We ran r²SCAN+rVV10 on one N2 molecule in a-C:H network whose H atomic fraction is 36% (represented by C96H54) (transition state with closest guest–host pair N···H at 1.89 Å, in one cell's bottleneck centred 1.81 Å from the nearest atom of the glass without the guest) (remark: the glass is a bond-switching model; for the intact gas, which may also react with the glass) and found that its ω_harm of the guest (highest mode, fixed host) is 2430 cm^-1, its rigid-host harmonic frequency ω of guest mode 2 (in descending order of frequency) is 350 cm^-1, its 3rd highest harmonic normal-mode frequency of the gas species with the glass network fixed is 300 cm^-1, its harmonic vibrational frequency of the guest's 4th highest mode with the glass atoms frozen is 240 cm^-1 and its harmonic vibrational frequency of the guest's 5th highest mode with the glass atoms frozen is 220 cm^-1.
We ran r²SCAN+rVV10 on one H2 molecule in BSG (Si30B8O72, B:Si = 4:15) (static, min.-energy site, 1 cell, d(center–nearest atom) = 3.18 Å in pristine glass, min. contact d(H···O) = 2.86 Å) (remark: the glass is a bond-switching model) and found that its ω_harm of the guest (highest mode, fixed host) is 4350 cm^-1, its rigid-host harmonic frequency ω of guest mode 2 (in descending order of frequency) is 230 cm^-1, its 3rd highest harmonic normal-mode frequency of the gas species with the glass network fixed is 150 cm^-1, its harmonic vibrational frequency of the guest's 4th highest mode with the glass atoms frozen is 140 cm^-1 and its harmonic vibrational frequency of the guest's 5th highest mode with the glass atoms frozen is 120 cm^-1.
We ran r²SCAN+rVV10 on one CO molecule in amorphous SiBCN with 8% H (modelled as Si28B24N54C8H10) (at one cell's bottleneck, in a ring of 8 Si, 3 B and 11 N atoms, centred 2 Å from the nearest atom of the undisturbed glass, closest contact O to H 2.20 Å, at the transition state) (remark: the glass is a bond-switching model; for the intact gas, which may also react with the glass) and found that its ω_harm of the guest (highest mode, fixed host) is 2140 cm^-1, its rigid-host harmonic frequency ω of guest mode 2 (in descending order of frequency) is 330 cm^-1, its 3rd highest harmonic normal-mode frequency of the gas species with the glass network fixed is 230 cm^-1, its harmonic vibrational frequency of the guest's 4th highest mode with the glass atoms frozen is 200 cm^-1 and its harmonic vibrational frequency of the guest's 5th highest mode with the glass atoms frozen is 170 cm^-1.
When one CH4 molecule in amorphous silicon oxycarbide with 9% C and no H (modelled as Si42C10O64) (at one cell's bottleneck, in a ring of 12 Si, 1 C and 11 O atoms, centred 2.7 Å from the nearest atom of the undisturbed glass, closest contact H to O 2.16 Å, at the transition state) is calculated with r²SCAN+rVV10 (remark: the glass is a bond-switching model), the harmonic vibrational frequency of the guest's 7th highest mode with the glass atoms frozen is 1340 cm^-1, the harmonic vibrational frequency of the guest's 8th highest mode with the glass atoms frozen is 1320 cm^-1, the harmonic vibrational frequency of the guest's 9th highest mode with the glass atoms frozen is 1300 cm^-1, the harmonic vibrational frequency of the guest's 10th highest mode with the glass atoms frozen is 390 cm^-1, the harmonic vibrational frequency of the guest's 11th highest mode with the glass atoms frozen is 250 cm^-1 and the harmonic vibrational frequency of the guest's 12th highest mode with the glass atoms frozen is 190 cm^-1.
When one CO2 molecule in amorphous hydrogenated silicon carbide (a-SiC:H) containing 42 at.% hydrogen (Si40C44H60 model) (static, min.-energy site, 1 cell, d(center–nearest atom) = 2.15 Å in pristine glass, min. contact d(O···H) = 2.11 Å) is calculated with r²SCAN+rVV10 (remark: the glass is a bond-switching model; for the intact gas, which may also react with the glass), the harmonic vibrational frequency of the guest's 7th highest mode with the glass atoms frozen is 150 cm^-1, the harmonic vibrational frequency of the guest's 8th highest mode with the glass atoms frozen is 120 cm^-1 and the harmonic vibrational frequency of the guest's 9th highest mode with the glass atoms frozen is 100 cm^-1.
We ran r²SCAN+rVV10 on one CH4 molecule in non-crystalline SiO2 of normal mass density from a bond-switching simulation (TS geometry at one supercell's bottleneck, ringed by 8 Si and 8 O atoms and centred 2.13 Å from the nearest atom of the empty host, with a closest H–O contact of 2.18 Å) (remark: the glass is a bond-switching model) and found that its harmonic vibrational frequency of the guest's 7th highest mode with the glass atoms frozen is 1370 cm^-1, its harmonic vibrational frequency of the guest's 8th highest mode with the glass atoms frozen is 1340 cm^-1, its harmonic vibrational frequency of the guest's 9th highest mode with the glass atoms frozen is 1340 cm^-1, its harmonic vibrational frequency of the guest's 10th highest mode with the glass atoms frozen is 530 cm^-1, its harmonic vibrational frequency of the guest's 11th highest mode with the glass atoms frozen is 460 cm^-1 and its harmonic vibrational frequency of the guest's 12th highest mode with the glass atoms frozen is 440 cm^-1.
We ran r²SCAN+rVV10 on one CO molecule in porous organosilicate glass (SiCOH) with a CH3:Si ratio of 2:3 (Si27C18O45H54 model) (static, min.-energy site, 1 cell, d(center–nearest atom) = 2.65 Å in pristine glass, min. contact d(O···H) = 2.78 Å) (remark: the glass is a bond-switching model) and found that its ω_harm of the guest (highest mode, fixed host) is 2180 cm^-1, its rigid-host harmonic frequency ω of guest mode 2 (in descending order of frequency) is 110 cm^-1, its 3rd highest harmonic normal-mode frequency of the gas species with the glass network fixed is 80 cm^-1, its harmonic vibrational frequency of the guest's 4th highest mode with the glass atoms frozen is 80 cm^-1, its harmonic vibrational frequency of the guest's 5th highest mode with the glass atoms frozen is 60 cm^-1 and its harmonic vibrational frequency of the guest's 6th highest mode with the glass atoms frozen is 30 cm^-1.
We ran r²SCAN+rVV10 on one H2O molecule in Ga2O3 (amorphous) (static, min.-energy site, 1 cell, d(center–nearest atom) = 2.3 Å in pristine glass, min. contact d(H···O) = 1.68 Å) (remark: a learned potential made the glass; for the intact gas, which may also react with the glass) and found that its harmonic vibrational frequency of the guest's 7th highest mode with the glass atoms frozen is 300 cm^-1, its harmonic vibrational frequency of the guest's 8th highest mode with the glass atoms frozen is 290 cm^-1 and its harmonic vibrational frequency of the guest's 9th highest mode with the glass atoms frozen is 230 cm^-1.
We ran r²SCAN+rVV10 on one HF molecule in organosilicate glass (SiCOH) with 25% of its bridges as Si-CH2-Si (Si32C16O48H32 model) (migration saddle point at a single cell's bottleneck, within a ring of 9 Si, 3 C and 6 O, nearest atom of the unperturbed glass 1.52 Å from the center, F–H the shortest contact at 2.17 Å) (remark: the glass is a bond-switching model) and found that its ω_harm of the guest (highest mode, fixed host) is 3910 cm^-1, its rigid-host harmonic frequency ω of guest mode 2 (in descending order of frequency) is 500 cm^-1, its 3rd highest harmonic normal-mode frequency of the gas species with the glass network fixed is 180 cm^-1, its harmonic vibrational frequency of the guest's 4th highest mode with the glass atoms frozen is 110 cm^-1 and its harmonic vibrational frequency of the guest's 5th highest mode with the glass atoms frozen is 70 cm^-1.
We ran r²SCAN+rVV10 on one CO2 molecule in organosilicate glass (SiCOH) with one methyl group to three Si (modelled as Si30C10O55H30) (at one cell's bottleneck, in a ring of 11 Si and 11 O atoms, centred 2.1 Å from the nearest atom of the undisturbed glass, closest contact O to H 2.34 Å, at the transition state) (remark: the glass is a bond-switching model) and found that its ω_harm of the guest (highest mode, fixed host) is 2410 cm^-1, its rigid-host harmonic frequency ω of guest mode 2 (in descending order of frequency) is 1350 cm^-1, its 3rd highest harmonic normal-mode frequency of the gas species with the glass network fixed is 640 cm^-1, its harmonic vibrational frequency of the guest's 4th highest mode with the glass atoms frozen is 630 cm^-1, its harmonic vibrational frequency of the guest's 5th highest mode with the glass atoms frozen is 270 cm^-1 and its harmonic vibrational frequency of the guest's 6th highest mode with the glass atoms frozen is 100 cm^-1.
When one H2O molecule in Ta2O5 (amorphous) (TS geometry at one supercell's bottleneck, ringed by 6 Ta and 6 O atoms and centred 2.34 Å from the nearest atom of the empty host, with a closest H–O contact of 1.69 Å) is calculated with r²SCAN+rVV10 (remark: a learned potential made the glass; for the intact gas, which may also react with the glass), the harmonic vibrational frequency of the guest's 7th highest mode with the glass atoms frozen is 300 cm^-1 and the harmonic vibrational frequency of the guest's 8th highest mode with the glass atoms frozen is 260 cm^-1.
When one Ne atom in amorphous SiO2 with one OH group per six Si atoms (Si36O75H6 model) (static, min.-energy site, 1 cell, d(center–nearest atom) = 2.92 Å in pristine glass, min. contact d(Ne···O) = 2.94 Å) is calculated with r²SCAN+rVV10 (remark: the glass is a bond-switching model), the ω_harm of the guest (highest mode, fixed host) is 90 cm^-1, the rigid-host harmonic frequency ω of guest mode 2 (in descending order of frequency) is 60 cm^-1 and the 3rd highest harmonic normal-mode frequency of the gas species with the glass network fixed is 50 cm^-1.
We ran r²SCAN+rVV10 on one He atom in sp²-bonded amorphous BN (TS geometry at one supercell's bottleneck, ringed by 6 B and 6 N atoms and centred 1.81 Å from the nearest atom of the empty host, with a closest He–N contact of 2.02 Å) (remark: the glass is a bond-switching model) and found that its ω_harm of the guest (highest mode, fixed host) is 950 cm^-1 and its rigid-host harmonic frequency ω of guest mode 2 (in descending order of frequency) is 620 cm^-1.
We ran r²SCAN+rVV10 on one NO molecule in amorphous hydrogenated silicon carbonitride (a-SiCN:H) containing 21 at.% hydrogen (Si46N32C26H28 model) (static, min.-energy site, 1 cell, d(center–nearest atom) = 2.41 Å in pristine glass, min. contact d(O···H) = 2.35 Å) (remark: the glass is a bond-switching model; the search can miss sites where the gas takes an electron or reacts; for the intact gas, which may also react with the glass) and found that its ω_harm of the guest (highest mode, fixed host) is 1900 cm^-1, its rigid-host harmonic frequency ω of guest mode 2 (in descending order of frequency) is 170 cm^-1, its 3rd highest harmonic normal-mode frequency of the gas species with the glass network fixed is 140 cm^-1, its harmonic vibrational frequency of the guest's 4th highest mode with the glass atoms frozen is 110 cm^-1, its harmonic vibrational frequency of the guest's 5th highest mode with the glass atoms frozen is 80 cm^-1 and its harmonic vibrational frequency of the guest's 6th highest mode with the glass atoms frozen is 60 cm^-1.
We ran r²SCAN+rVV10 on one H2O molecule in non-crystalline SiOCN with 11 atom % H (represented by Si40O40N18C10H14) (static, min.-energy site, 1 cell, d(center–nearest atom) = 1.97 Å in pristine glass, min. contact d(H···O) = 1.88 Å) (remark: the glass is a bond-switching model; for the intact gas, which may also react with the glass) and found that its ω_harm of the guest (highest mode, fixed host) is 3660 cm^-1, its rigid-host harmonic frequency ω of guest mode 2 (in descending order of frequency) is 3590 cm^-1, its 3rd highest harmonic normal-mode frequency of the gas species with the glass network fixed is 1640 cm^-1, its harmonic vibrational frequency of the guest's 4th highest mode with the glass atoms frozen is 600 cm^-1, its harmonic vibrational frequency of the guest's 5th highest mode with the glass atoms frozen is 560 cm^-1 and its harmonic vibrational frequency of the guest's 6th highest mode with the glass atoms frozen is 470 cm^-1.
When one HCl molecule in Si4O5N2 (amorphous) (static, min.-energy site, 1 cell, d(center–nearest atom) = 3.09 Å in pristine glass, min. contact d(H···O) = 1.89 Å) is calculated with r²SCAN+rVV10 (remark: a learned potential made the glass; for the intact gas, which may also react with the glass), the ω_harm of the guest (highest mode, fixed host) is 2680 cm^-1, the rigid-host harmonic frequency ω of guest mode 2 (in descending order of frequency) is 450 cm^-1, the 3rd highest harmonic normal-mode frequency of the gas species with the glass network fixed is 400 cm^-1, the harmonic vibrational frequency of the guest's 4th highest mode with the glass atoms frozen is 130 cm^-1, the harmonic vibrational frequency of the guest's 5th highest mode with the glass atoms frozen is 70 cm^-1 and the harmonic vibrational frequency of the guest's 6th highest mode with the glass atoms frozen is 30 cm^-1.
We ran r²SCAN+rVV10 on one H2O molecule in OSG network (SiCOH) of composition Si22C22O33H66 with as many CH3 groups as silicon atoms (transition state with closest guest–host pair H···O at 1.94 Å, in one cell's bottleneck centred 1.62 Å from the nearest atom of the glass without the guest) (remark: the glass is a bond-switching model) and found that its ω_harm of the guest (highest mode, fixed host) is 3820 cm^-1, its rigid-host harmonic frequency ω of guest mode 2 (in descending order of frequency) is 3630 cm^-1, its 3rd highest harmonic normal-mode frequency of the gas species with the glass network fixed is 1620 cm^-1, its harmonic vibrational frequency of the guest's 4th highest mode with the glass atoms frozen is 610 cm^-1, its harmonic vibrational frequency of the guest's 5th highest mode with the glass atoms frozen is 310 cm^-1 and its harmonic vibrational frequency of the guest's 6th highest mode with the glass atoms frozen is 260 cm^-1.
When one HCl molecule in amorphous hydrogenated silicon carbonitride (a-SiCN:H) containing 39 at.% hydrogen (Si36N22C28H54 model) (static, min.-energy site, 1 cell, d(center–nearest atom) = 2.7 Å in pristine glass, min. contact d(H···N) = 1.66 Å) is calculated with r²SCAN+rVV10 (remark: the glass is a bond-switching model; for the intact gas, which may also react with the glass), the ω_harm of the guest (highest mode, fixed host) is 1760 cm^-1, the rigid-host harmonic frequency ω of guest mode 2 (in descending order of frequency) is 840 cm^-1, the 3rd highest harmonic normal-mode frequency of the gas species with the glass network fixed is 830 cm^-1, the harmonic vibrational frequency of the guest's 4th highest mode with the glass atoms frozen is 140 cm^-1, the harmonic vibrational frequency of the guest's 5th highest mode with the glass atoms frozen is 100 cm^-1 and the harmonic vibrational frequency of the guest's 6th highest mode with the glass atoms frozen is 80 cm^-1.
We ran r²SCAN+rVV10 on one Kr atom in amorphous Si3N4 (at one cell's lowest site, centred 2.53 Å from the nearest atom of the undisturbed glass, closest contact Kr to N 2.70 Å, at rest) (remark: a learned potential made the glass) and found that its ω_harm of the guest (highest mode, fixed host) is 190 cm^-1, its rigid-host harmonic frequency ω of guest mode 2 (in descending order of frequency) is 170 cm^-1 and its 3rd highest harmonic normal-mode frequency of the gas species with the glass network fixed is 110 cm^-1.
When one HCl molecule in phosphosilicate glass (PSG) with P:Si = 1:8 (Si32P4O74 model) (transition-state structure in a ring of 9 Si, 1 P and 10 O atoms at the bottleneck of a single cell, with a closest contact of 2.06 Å (H–O), centered 2.14 Å from the nearest atom in the unperturbed amorphous network) is calculated with r²SCAN+rVV10 (remark: the glass is a bond-switching model; for the intact gas, which may also react with the glass; a lower path may be missing), the ω_harm of the guest (highest mode, fixed host) is 2880 cm^-1, the rigid-host harmonic frequency ω of guest mode 2 (in descending order of frequency) is 410 cm^-1, the 3rd highest harmonic normal-mode frequency of the gas species with the glass network fixed is 250 cm^-1, the harmonic vibrational frequency of the guest's 4th highest mode with the glass atoms frozen is 190 cm^-1 and the harmonic vibrational frequency of the guest's 5th highest mode with the glass atoms frozen is 110 cm^-1.
When one N2 molecule in fluorosilicate glass (SiOF) with 7 atomic percent fluorine (model composition Si36F8O68) (static, min.-energy site, 1 cell, d(center–nearest atom) = 2.98 Å in pristine glass, min. contact d(N···F) = 3.07 Å) is calculated with r²SCAN+rVV10 (remark: the glass is a bond-switching model), the ω_harm of the guest (highest mode, fixed host) is 2500 cm^-1, the rigid-host harmonic frequency ω of guest mode 2 (in descending order of frequency) is 110 cm^-1, the 3rd highest harmonic normal-mode frequency of the gas species with the glass network fixed is 100 cm^-1, the harmonic vibrational frequency of the guest's 4th highest mode with the glass atoms frozen is 80 cm^-1 and the harmonic vibrational frequency of the guest's 5th highest mode with the glass atoms frozen is 70 cm^-1.
We ran r²SCAN+rVV10 on one CO molecule in amorphous SiN:H network in which H makes up 20% of the atoms (Si44N62H26 cell) (static, min.-energy site, 1 cell, d(center–nearest atom) = 2.07 Å in pristine glass, min. contact d(C···H) = 2.00 Å) (remark: the glass is a bond-switching model; for the intact gas, which may also react with the glass) and found that its ω_harm of the guest (highest mode, fixed host) is 2130 cm^-1, its rigid-host harmonic frequency ω of guest mode 2 (in descending order of frequency) is 280 cm^-1, its 3rd highest harmonic normal-mode frequency of the gas species with the glass network fixed is 210 cm^-1, its harmonic vibrational frequency of the guest's 4th highest mode with the glass atoms frozen is 190 cm^-1, its harmonic vibrational frequency of the guest's 5th highest mode with the glass atoms frozen is 150 cm^-1 and its harmonic vibrational frequency of the guest's 6th highest mode with the glass atoms frozen is 80 cm^-1.
We ran r²SCAN+rVV10 on one H2O molecule in Al2O3 (amorphous) (static, min.-energy site, 1 cell, d(center–nearest atom) = 2.35 Å in pristine glass, min. contact d(H···O) = 1.59 Å) (remark: a learned potential made the glass; bonds of the glass change; for the intact gas, which may also react with the glass) and found that its harmonic vibrational frequency of the guest's 7th highest mode with the glass atoms frozen is 460 cm^-1, its harmonic vibrational frequency of the guest's 8th highest mode with the glass atoms frozen is 340 cm^-1 and its harmonic vibrational frequency of the guest's 9th highest mode with the glass atoms frozen is 290 cm^-1.
When one Ne atom in amorphous TiO2 (at one cell's bottleneck, in a ring of 5 Ti and 5 O atoms, centred 1.64 Å from the nearest atom of the undisturbed glass, closest contact Ne to O 2.23 Å, at the transition state) is calculated with r²SCAN+rVV10 (remark: a learned potential made the glass), the ω_harm of the guest (highest mode, fixed host) is 390 cm^-1 and the rigid-host harmonic frequency ω of guest mode 2 (in descending order of frequency) is 270 cm^-1.